{"compound": "La4Zn2O", "space_group": "I4/mmm", "system": "(001) surface, 21.8 Å film", "method": "r²SCAN", "work function [eV]": 2.06}
{"compound": "Ag2AlS4Tl", "space_group": "I-4", "system": "zinc-for-silver substitution (site 1 of 2), substitution level 1/8", "method": "r²SCAN", "remark": "doubtful", "total magnetic moment per cell [μ_B]": 0.333, "largest local spin magnetic moment μ_spin [μ_B]": 0.037}
{"compound": "As4GeMg2Si", "space_group": "I-4", "method": "HSE06", "calculated bandgap [eV]": 1.89}
{"compound": "ZnO (zinc monoxide)", "space_group": "R3m", "system": "neutral zinc vacancy (site 2 of 3), 24-atom supercell", "method": "BEEF-vdW", "remark": "doubtful: the moment doesn't fit the electron count, so bands are partly filled on this k-mesh", "total magnetic moment per cell [μ_B]": 1.811, "largest local spin magnetic moment μ_spin [μ_B]": 0.326}
{"compound": "Al3C4Nb8Ru", "space_group": "Imm2", "system": "neutral interstitial ruthenium, 32-atom supercell", "method": "HSE06", "electronic density of states near the Fermi level (within about 0.4 eV) [states/eV per atom]": 0.369}
{"compound": "IrPt8", "space_group": "I4/mmm", "system": "(001) facet, film thickness 3.9 Å", "method": "HSE06", "calculated bandgap [eV]": 0.00}
{"compound": "Co5Te6", "space_group": "R-3", "system": "(10-11) facet, film thickness 5.4 Å", "method": "SG4", "remark": "doubtful: it includes the strain energy of another functional's geometry", "surface formation energy [J/m²]": 0.64}
{"compound": "Cd2S2TeZn", "space_group": "P3m1", "method": "PBEsol", "second-order elastic constant C44 [GPa]": 15.88, "Poisson's ratio (Hill)": 0.353, "polycrystalline longitudinal elastic wave velocity vl [km s⁻¹]": 3.871, "vt (polycrystal) [km s⁻¹]": 1.846, "Debye temperature (elastic) [K]": 209.5}
{"compound": "CsS2Sc", "space_group": "R3m", "system": "antimony-for-sulfur substitution (site 2 of 2), substitution level 1/14", "method": "r²SCAN", "calculated max. energy gap near EF [eV]": 1.135, "calculated highest occupied to lowest unoccupied eigenvalue gap [eV]": 0.000}
{"compound": "Ca2O4Pt", "space_group": "Pbam", "system": "(100) facet, film thickness 11.4 Å", "method": "r²SCAN", "calculated smallest direct gap [eV]": 0.897}
{"compound": "Sr3Ga2P4", "space_group": "C2/c", "system": "Hg substituting for Ga, 1 in 8", "method": "PBEsol", "ΔE_sub [eV]": 1.49}
{"compound": "MgPtSi", "space_group": "Pnma", "method": "HSE06", "electronic density of states near the Fermi level (within about 0.4 eV) [states/eV per atom]": 0.245}
{"compound": "Cs2F6Fe", "space_group": "P-3m1", "system": "(11-20) facet, film thickness 9.1 Å", "method": "r²SCAN", "electron affinity χ [eV]": 6.03}
{"compound": "AlIn2La6", "space_group": "P31m", "system": "neutral indium vacancy, 27-atom supercell, elemental reference states", "method": "PBEsol", "defect formation enthalpy ΔHf [eV]": 1.77}
{"compound": "MgO2V", "space_group": "I41/amd", "system": "molybdenum-for-vanadium substitution, substitution level 1/8", "method": "HSE06", "calculated max. energy gap near EF [eV]": 1.572, "calculated highest occupied to lowest unoccupied eigenvalue gap [eV]": 1.572, "total magnetic moment per cell [μ_B]": 1, "largest local spin magnetic moment μ_spin [μ_B]": 2.362}
{"compound": "AlPdRhZr", "space_group": "I-4m2", "system": "neutral antisite zirconium on the rhodium sublattice, 32-atom supercell", "method": "PBEsol", "remark": "doubtful: the average over energy may be far from the value at the Fermi level itself, and can even change the other way", "electronic density of states near the Fermi level (within about 0.4 eV) [states/eV per atom]": 0.553}